DFT results

| Compound | System | Theory | Remark | O 1s BE shift (initial state only) vs. mean O BE of the defect-free film [eV] | ΔEB(O 1s, initial state) with respect to the same site in the defect-free cell [eV] |
|---|---|---|---|---|---|
| low-density amorphous structure of InGaZnO4 at 4.75 grams per cubic centimetre | O atom (bonded to 2 In and 1 Zn; 3.76 Å from the defect) at an O vacancy holding two H (charge 0; as two H on metals; the missing O was bonded to 2 In, 1 Ga and 1 Zn; nearest metals In at 2.0 Å, Ga at 2.3 Å, In at 2.5 Å, Zn at 2.5 Å and Zn at 3.4 Å) | r2SCAN meta-GGA | not checked against measurements; a learned potential made the glass; with the core hole its sign may differ | 0.10 | 0.24 |